DFT results

HfSi2 (Fddd) was studied in r2SCAN meta-GGA, where its electrons per atom (filled shells, Hf 5d) equals 3.4, its band centre from the Fermi level (filled shells, Hf 5d) equals -2.60 eV, its electrons per atom (filled shells, Si 3p) equals 2.7 and its band centre from the Fermi level (filled shells, Si 3p) equals -3.59 eV.

VTi3Se8 (R-3m) was studied in r²SCAN+rVV10, where its net moment equals 0.00 μB/atom.

AuPtSrBa (P3m1) was studied in r2SCAN meta-GGA, where its resistivity times mean free path along worst axis equals 40.9 ×10⁻¹⁶ Ω m².

Within r²SCAN+rVV10, NaK5O2Br2 (Amm2) is found to have a volume of 25.8 Å³/atom.

Within r2SCAN meta-GGA, Ru5CoZr2B2 (P4/mbm) is found to have a magnetisation of 0.27 T and a spin polarisation at Fermi level of 14 %.

Li5Ca9B7O21F2 (P1) was studied in r²SCAN shifted to the HSE06 gap, where its refractive index at long wavelengths equals 1.63, its electronic permittivity equals 2.66, its refractive index at 589 nm equals 1.65, its birefringence at long wavelengths equals 0.045, its birefringence at 589 nm equals 0.047 and its Abbe number equals 64.

Within r2SCAN meta-GGA, VLa3CaO8 (Cmcm) is found to have a mean Bader basin volume (Ca) of 13.1 Å³, a mean Bader basin volume (La) of 19.0 Å³, a mean Bader basin volume (V) of 7.6 Å³ and a mean Bader basin volume (O) of 15.8 Å³.

Ca2PdCu3Ga4 (P-4m2) was studied in r2SCAN meta-GGA, where its interband ε2 (0.5 eV) equals 84, its interband ε2 (0.75 eV) equals 59, its interband ε2 (1 eV) equals 35, its interband ε2 (1.25 eV) equals 24, its interband ε2 (1.5 eV) equals 20 and its interband ε2 (2 eV) equals 13.